Simulation summary

formula; space group; method; result
Ti₃FePd₂Al₃; P6̄2m, #189; r2SCAN meta-GGA; "average Bader charge of Ti 1.17 e; average Bader charge of Fe -1.97 e; average Bader charge of Pd -1.98 e; average Bader charge of Al 0.81 e"
Y₂Pd₃ZnGe₄; P4̄m2, #115; r2SCAN meta-GGA; "average Bader charge of Y 1.77 e; average Bader charge of Pd -0.91 e; average Bader charge of Zn 0.19 e; average Bader charge of Ge -0.25 e"
Cu5Au5Zn2; C2/m; r2SCAN meta-GGA; "average Bader charge of Cu 0.23 e; average Bader charge of Au -0.46 e; average Bader charge of Zn 0.57 e"
Mg₈Zn; I4/mmm, #139; r2SCAN meta-GGA; "average Bader charge of Mg 0.39 e; average Bader charge of Zn -3.08 e"
Pd₂PtZn; P4/mmm, #123; r2SCAN meta-GGA; "average Bader charge of Pd -0.17 e; average Bader charge of Pt -0.18 e; average Bader charge of Zn 0.52 e"
Ba5Sb3; P63/mcm; r2SCAN+rVV10; "average Bader charge of Ba 1.19 e; average Bader charge of Sb -1.88 e"
Ta₁₀Ge₆B; P3̄1m, #162; r2SCAN meta-GGA; "average Bader charge of Ta 0.93 e; average Bader charge of Ge -1.27 e; average Bader charge of B -1.71 e"
ZrNb₃; Immm, #71; r2SCAN meta-GGA; "average Bader charge of Zr 0.83 e; average Bader charge of Nb -0.28 e"
CuAgAu₃; C2/m, #12; r2SCAN meta-GGA; "average Bader charge of Cu 0.37 e; average Bader charge of Ag 0.19 e; average Bader charge of Au -0.19 e"
K₄Y₃MnTe₈; R3̄m, #166; r2SCAN+rVV10; "average Bader charge of K 0.79 e; average Bader charge of Y 1.88 e; average Bader charge of Mn 1.05 e; average Bader charge of Te -1.23 e"
Mn₃GaN; Pm3̄m, #221; r2SCAN meta-GGA; "average Bader charge of Mn 0.77 e; average Bader charge of Ga -0.64 e; average Bader charge of N -1.67 e"
cubic PbVO3; Pm-3m; r2SCAN+U; "average Bader charge of Pb 1.48 e; average Bader charge of V 2.19 e; average Bader charge of O -1.22 e"
RbIrCdIn₂; P4/mmm, #123; r2SCAN meta-GGA; "average Bader charge of Rb 0.72 e; average Bader charge of Ir -1.38 e; average Bader charge of Cd 0.12 e; average Bader charge of In 0.27 e"
NbSn₃; Imm2, #44; r2SCAN meta-GGA; "average Bader charge of Nb 0.68 e; average Bader charge of Sn -0.23 e"
orthorhombic MgSnN₂; -; r2SCAN meta-GGA; "average Bader charge of Mg 1.70 e; average Bader charge of Sn 1.99 e; average Bader charge of N -1.85 e"
Na₂Ti(PO₄)₂; P3̄, #147; r2SCAN meta-GGA; "average Bader charge of Na 0.91 e; average Bader charge of Ti 2.46 e; average Bader charge of P 3.88 e; average Bader charge of O -1.50 e"
MnP2O6; C2/c; r2SCAN+U; "average Bader charge of Mn 1.65 e; average Bader charge of P 3.88 e; average Bader charge of O -1.57 e"
LaRu₃Si₇; R3̄c, #167; r2SCAN meta-GGA; "average Bader charge of La 1.47 e; average Bader charge of Ru -0.95 e; average Bader charge of Si 0.20 e"
MgIr5Ga4; P4/mmm; r2SCAN meta-GGA; "average Bader charge of Mg 1.63 e; average Bader charge of Ir -1.04 e; average Bader charge of Ga 0.89 e"
Ni₄FeS₄; I4̄2m, #121; r2SCAN meta-GGA; "average Bader charge of Ni 0.52 e; average Bader charge of Fe 0.84 e; average Bader charge of S -0.73 e"
LaMgRhGe₂; I4̄m2, #119; r2SCAN meta-GGA; "average Bader charge of La 1.49 e; average Bader charge of Mg 1.58 e; average Bader charge of Rh -1.01 e; average Bader charge of Ge -1.04 e"
Nb₂Rh₉Pd; P4/mmm, #123; r2SCAN meta-GGA; "average Bader charge of Nb 1.52 e; average Bader charge of Rh -0.33 e; average Bader charge of Pd -0.10 e"
Pd₂Ag₅Al; Pbam, #55; r2SCAN meta-GGA; "average Bader charge of Pd -0.71 e; average Bader charge of Ag -0.04 e; average Bader charge of Al 1.59 e"
C6H4N2Se; P21/c; r2SCAN+rVV10; "average Bader charge of C 0.27 e; average Bader charge of H 0.09 e; average Bader charge of N -1.30 e; average Bader charge of Se 0.59 e"
RhS₂O₆F₂; P1̄, #2; r2SCAN+rVV10; "average Bader charge of Rh 1.27 e; average Bader charge of S 4.07 e; average Bader charge of O -1.33 e; average Bader charge of F -0.72 e"
La3Mg2Au2Si4; Immm; r2SCAN meta-GGA; "average Bader charge of La 1.57 e; average Bader charge of Mg 1.51 e; average Bader charge of Au -1.40 e; average Bader charge of Si -1.23 e"
Y2Zr3Rh4; P21/c; r2SCAN meta-GGA; "average Bader charge of Y 1.65 e; average Bader charge of Zr 1.44 e; average Bader charge of Rh -1.91 e"
C28H20CuN6O8S2; P-1; r2SCAN+rVV10; "average Bader charge of Cu 1.16 e; average Bader charge of C 0.23 e; average Bader charge of O -0.86 e; average Bader charge of N -0.76 e; average Bader charge of H 0.17 e; average Bader charge of S 0.28 e"
Mn2Co4Ga2C; I4/mmm; r2SCAN meta-GGA; "average Bader charge of Mn 0.59 e; average Bader charge of Co -0.10 e; average Bader charge of Ga 0.22 e; average Bader charge of C -1.25 e"
Zr₅AuSb₃; P6₃/mcm, #193; r2SCAN meta-GGA; "average Bader charge of Zr 1.21 e; average Bader charge of Au -1.39 e; average Bader charge of Sb -1.55 e"
Sr2TlN; Cmcm; r2SCAN+rVV10; "average Bader charge of Sr 1.34 e; average Bader charge of Tl -0.74 e; average Bader charge of N -1.94 e"
YMgNi₂; Amm2, #38; r2SCAN meta-GGA; "average Bader charge of Y 1.54 e; average Bader charge of Mg 1.47 e; average Bader charge of Ni -1.51 e"